{"compound": "trigonal Ga2AlN3", "space_group": "P3m1", "system": "P3m1 configuration, 33% heteroatomic pairs", "method": "TPSS", "remark": "doubtful: it includes the strain energy of another functional's geometry", "energy relative to the P3m1 ordering with 17% unlike pairs [meV/atom]": 0.374}
{"compound": "Ga2AlSb3", "space_group": "P63mc", "method": "PBE+D4", "energy relative to the P3m1 ordering with 17% unlike pairs [meV/atom]": 1.341}
{"compound": "hexagonal NbW2C3", "space_group": "P6_3/mmc", "method": "PW91", "remark": "doubtful: the cells may differ in a second way, such as a distortion that only some of them made, so their differences needn't come from the stated change", "energy relative to the P3m1 ordering with 17% unlike pairs [meV/atom]": -413.9}
{"compound": "GaAlAs2", "space_group": "P3m1", "system": "P3m1 order with 50% unlike pairs", "method": "PBEsol", "energy relative to the P3m1 ordering with 17% unlike pairs [meV/atom]": 1.863}
{"compound": "trigonal ordered InSe0.75S0.25", "space_group": "P3m1", "system": "P3m1 configuration, 0% heteroatomic pairs", "method": "LDA", "energy relative to the P3m1 ordering with 17% unlike pairs [meV/atom]": -0.510}
{"compound": "GaAl2N3", "space_group": "P3m1", "system": "P3m1 order with 33% unlike pairs", "method": "r2SCAN", "remark": "doubtful: it includes the strain energy of another functional's geometry", "energy relative to the P3m1 ordering with 17% unlike pairs [meV/atom]": 0.459}
{"compound": "trigonal Mg2ZnO3", "space_group": "P3m1", "system": "P3m1 configuration, 33% heteroatomic pairs", "method": "BLYP", "remark": "doubtful: it includes the strain energy of another functional's geometry", "energy relative to the P3m1 ordering with 17% unlike pairs [meV/atom]": -3.070}